Calculated properties

| crystal | case | theory | remark | result |
|---|---|---|---|---|
| gaseous Ge(SiH3)2 | name: bis(silyl)germanium | ωB97M-V//ωB97X-D3(BJ) | - | contribution of germanium 4p atomic orbitals to the molecular orbital holding the excess electron in the relaxed anion 86 %; contribution of hydrogen 1s atomic orbitals to the molecular orbital holding the excess electron in the relaxed anion 9 %; root-mean-square (RMS) radius of the orbital occupied by the extra electron in the geometry-optimized anion 2.0 Å |
| gaseous GeFI | name: fluoroiodogermylene | ωB97M-V//ωB97X-D3(BJ) | - | contribution of germanium 4p atomic orbitals to the molecular orbital holding the excess electron in the relaxed anion 86 %; contribution of iodine 5p atomic orbitals to the molecular orbital holding the excess electron in the relaxed anion 7 %; contribution of fluorine 2p atomic orbitals to the molecular orbital holding the excess electron in the relaxed anion 4 %; root-mean-square (RMS) radius of the orbital occupied by the extra electron in the geometry-optimized anion 2.0 Å |
| gaseous GeH3(NCO) | name: (isocyanato)germane | ωB97M-V//ωB97X-D3(BJ) | - | contribution of germanium 4p atomic orbitals to the molecular orbital holding the excess electron in the relaxed anion 49 %; contribution of germanium 4s atomic orbitals to the molecular orbital holding the excess electron in the relaxed anion 16 %; contribution of hydrogen 1s atomic orbitals to the molecular orbital holding the excess electron in the relaxed anion 14 %; contribution of nitrogen 2p atomic orbitals to the molecular orbital holding the excess electron in the relaxed anion 8 %; contribution of oxygen 2p atomic orbitals to the molecular orbital holding the excess electron in the relaxed anion 4 %; root-mean-square (RMS) radius of the orbital occupied by the extra electron in the geometry-optimized anion 2.1 Å |
| gaseous GeMe2(NMe2) | name: (dimethylamido)dimethylgermanium | ωB97M-V//ωB97X-D3(BJ) | - | contribution of germanium 4p atomic orbitals to the molecular orbital holding the excess electron in the relaxed anion 55 %; contribution of germanium 4s atomic orbitals to the molecular orbital holding the excess electron in the relaxed anion 20 %; contribution of carbon 2p atomic orbitals to the molecular orbital holding the excess electron in the relaxed anion 12 %; contribution of hydrogen 1s atomic orbitals to the molecular orbital holding the excess electron in the relaxed anion 6 %; root-mean-square (RMS) radius of the orbital occupied by the extra electron in the geometry-optimized anion 1.9 Å |
| gaseous GeH3F | name: fluorogermane | ωB97M-V//ωB97X-D3(BJ) | the ion is at best metastable | contribution of germanium 4p atomic orbitals to the molecular orbital holding the excess electron in the relaxed anion 52 %; contribution of germanium 4s atomic orbitals to the molecular orbital holding the excess electron in the relaxed anion 16 %; contribution of hydrogen 1s atomic orbitals to the molecular orbital holding the excess electron in the relaxed anion 15 %; contribution of fluorine 2p atomic orbitals to the molecular orbital holding the excess electron in the relaxed anion 11 %; root-mean-square (RMS) radius of the orbital occupied by the extra electron in the geometry-optimized anion 2.0 Å |
| gaseous GeCl(NMe2) | name: chloro(dimethylamido)germanium | ωB97M-V//ωB97X-D3(BJ) | - | contribution of germanium 4p atomic orbitals to the molecular orbital holding the excess electron in the relaxed anion 91 %; contribution of chlorine 3p atomic orbitals to the molecular orbital holding the excess electron in the relaxed anion 6 %; root-mean-square (RMS) radius of the orbital occupied by the extra electron in the geometry-optimized anion 2.0 Å |
| gaseous GeH2(CF3) | name: dihydrido(trifluoromethyl)germanium | ωB97M-V//ωB97X-D3(BJ) | - | contribution of germanium 4p atomic orbitals to the molecular orbital holding the excess electron in the relaxed anion 64 %; contribution of germanium 4s atomic orbitals to the molecular orbital holding the excess electron in the relaxed anion 20 %; contribution of hydrogen 1s atomic orbitals to the molecular orbital holding the excess electron in the relaxed anion 9 %; root-mean-square (RMS) radius of the orbital occupied by the extra electron in the geometry-optimized anion 1.8 Å |
| gaseous GeH(CF3) | name: hydrido(trifluoromethyl)germanium | ωB97M-V//ωB97X-D3(BJ) | - | contribution of germanium 4p atomic orbitals to the molecular orbital holding the excess electron in the relaxed anion 95 %; root-mean-square (RMS) radius of the orbital occupied by the extra electron in the geometry-optimized anion 1.9 Å |